Computed values

crystal  symmetry  method  G0W0 ionization potential [eV]  E_vac − E_CBM (G0W0, most stable face) [eV]
InSbO4 (11-1) surface  P2_1/c, monoclinic  band alignment in G0W0 (on r2SCAN's bands)  9.26  6.03